Ba₂Ag₂NiO₂Se₂ (I4/mmm), transition: Néel by r2SCAN fit to orders, mean field → mean-field Néel temperature by the fit to orders 394 K
KAgFe₂Te₄ (P2), transition: Néel by r2SCAN+rVV10 fit to orders → mean-field Néel temperature by the fit to orders 1440 K, Curie-Weiss temperature by the fit to orders -1157 K, magnon bandwidth by the fit to orders 258 meV, magnon speed by the fit to orders 82.6 km/s
cuprous ferrite (CuFeO₂) (Pna2₁), transition: Néel by r2SCAN fit to orders → mean-field Néel temperature by the fit to orders 1197 K, Curie-Weiss temperature by the fit to orders -1222 K, magnon bandwidth by the fit to orders 125 meV, magnon speed by the fit to orders 36.4 km/s
vanadium dichloride (VCl₂) (Pnn2), transition: Néel by r2SCAN+U+rVV10 fit to orders, mean field → mean-field Néel temperature by the fit to orders 541 K
manganese carbodiimide (MnCN₂) (R-3m), transition: Néel by r2SCAN fit to orders, mean field → mean-field Néel temperature by the fit to orders 141 K
manganese dichloride (MnCl₂) (Pnnm) by r2SCAN+U+rVV10 fit to orders, mean field → mean-field Néel temperature by the fit to orders 137 K
RbCoO2 (I-42d), transition: Néel by r2SCAN+U+rVV10 fit to orders, mean field → mean-field Néel temperature by the fit to orders 1134 K
Cr₂GeO₅ (P-1), transition: Néel by r2SCAN fit to orders → mean-field Néel temperature by the fit to orders 226 K, Curie-Weiss temperature by the fit to orders -185 K, magnon bandwidth by the fit to orders 41 meV, magnon speed by the fit to orders 7.0 km/s
KMnBr₃ (I4/mcm), transition: Néel by r2SCAN+U+rVV10 fit to orders, mean field → mean-field Néel temperature by the fit to orders 106 K
Y₂MnFeO₆ (P2₁/c), transition: Néel by r2SCAN+U fit to orders → mean-field Néel temperature by the fit to orders 326 K, Curie-Weiss temperature by the fit to orders -353 K, magnon bandwidth by the fit to orders 43 meV, magnon speed by the fit to orders 15.1 km/s
LiV4OF7 (P4mm), transition: Néel by r2SCAN+U fit to orders → mean-field Néel temperature by the fit to orders 550 K, Curie-Weiss temperature by the fit to orders -690 K, magnon bandwidth by the fit to orders 99 meV, magnon speed by the fit to orders 27.2 km/s
Ba3SrTi2Re2O12 (I-42d), transition: Néel by r2SCAN fit to orders → mean-field Néel temperature by the fit to orders 422 K, Curie-Weiss temperature by the fit to orders -1149 K, magnon bandwidth by the fit to orders 107 meV
BaMnZnP₂ (P4₂/mmc), transition: Néel by r2SCAN fit to orders, mean field → mean-field Néel temperature by the fit to orders 1068 K
epsilon-iron(III) oxide-hydroxide, transition: Néel by r2SCAN+U fit to orders, mean field → mean-field Néel temperature by the fit to orders 669 K
HeFe₂F₆ (Fm-3m) by r2SCAN+U fit to orders, mean field → mean-field Néel temperature by the fit to orders 653 K
CsFeO₂ (P2₁2₁2₁), transition: Néel by r2SCAN+U fit to orders → mean-field Néel temperature by the fit to orders 1386 K, Curie-Weiss temperature by the fit to orders -1490 K, magnon bandwidth by the fit to orders 142 meV, magnon speed by the fit to orders 46.8 km/s
CrVCl₄ (C2/c), transition: Néel by r2SCAN+U+rVV10 fit to orders → mean-field Néel temperature by the fit to orders 122 K, Curie-Weiss temperature by the fit to orders -112 K, magnon bandwidth by the fit to orders 25 meV, magnon speed by the fit to orders 6.0 km/s
RbVCl3 (P63/mmc), transition: Néel by r2SCAN+U fit to orders, mean field → mean-field Néel temperature by the fit to orders 486 K
MnFeVO₅ (C2/c), transition: Néel by r2SCAN+U fit to orders → mean-field Néel temperature by the fit to orders 411 K, Curie-Weiss temperature by the fit to orders -514 K, magnon bandwidth by the fit to orders 52 meV, magnon speed by the fit to orders 11.2 km/s
tungsten(III) chloride (WCl₃) (Pm-3m), transition: Néel by r2SCAN+U+rVV10 fit to orders, mean field → mean-field Néel temperature by the fit to orders 701 K
Tl₂NiCoCl₆ (P4/mmm), transition: Néel by r2SCAN+U+rVV10 fit to orders → mean-field Néel temperature by the fit to orders 417 K, Curie-Weiss temperature by the fit to orders -454 K, magnon bandwidth by the fit to orders 125 meV, magnon speed by the fit to orders 33.7 km/s
chalcopyrite copper iron sulfide, transition: Néel by r2SCAN fit to orders → mean-field Néel temperature by the fit to orders 1463 K, Curie-Weiss temperature by the fit to orders -1741 K
Li₂OsVO₆ (R3), transition: Néel by r2SCAN+U fit to orders → mean-field Néel temperature by the fit to orders 360 K, Curie-Weiss temperature by the fit to orders -535 K, magnon bandwidth by the fit to orders 77 meV, magnon speed by the fit to orders 51.7 km/s
AlRuO₄ (I4₁md), transition: Néel by r2SCAN fit to orders → mean-field Néel temperature by the fit to orders 449 K, Curie-Weiss temperature by the fit to orders -796 K, magnon bandwidth by the fit to orders 68 meV, magnon speed by the fit to orders 18.7 km/s
Ba₂Fe₄Cr₂O₁₁ (C2), transition: Néel by r2SCAN+U fit to orders → mean-field Néel temperature by the fit to orders 1259 K, Curie-Weiss temperature by the fit to orders -1042 K, magnon bandwidth by the fit to orders 139 meV, magnon speed by the fit to orders 32.4 km/s
iron(III) chloride (FeCl₃) (R-3c), transition: Néel by r2SCAN+U fit to orders, mean field → mean-field Néel temperature by the fit to orders 485 K
LaAc₃Fe₄O₁₂ (Pm), transition: Néel by r2SCAN+U fit to orders → mean-field Néel temperature by the fit to orders 1057 K, Curie-Weiss temperature by the fit to orders -1115 K, magnon bandwidth by the fit to orders 112 meV, magnon speed by the fit to orders 38.9 km/s
LuRuO₄ (P2₁/c), transition: Néel by r2SCAN fit to orders → mean-field Néel temperature by the fit to orders 223 K, Curie-Weiss temperature by the fit to orders -377 K, magnon bandwidth by the fit to orders 46 meV, magnon speed by the fit to orders 17.8 km/s
lithium iron(III) oxide (LiFeO₂) (I-42d), transition: Néel by r2SCAN+U fit to orders, mean field → mean-field Néel temperature by the fit to orders 1109 K
K₂NiMnCl₆ (P4/mmm) by r2SCAN+U+rVV10 fit to orders, mean field → mean-field Néel temperature by the fit to orders 403 K
LiRuWO₆ (P-42₁m), transition: Néel by r2SCAN+U fit to orders, mean field → mean-field Néel temperature by the fit to orders 415 K
NiTcO3 (R32) by r2SCAN+U fit to orders → mean-field Néel temperature by the fit to orders 898 K